First-principles data

r2SCAN+rVV10 gives MgAgCsTe<sub>2</sub> (I-4m2, No. 119) a compression modulus of 25 GPa.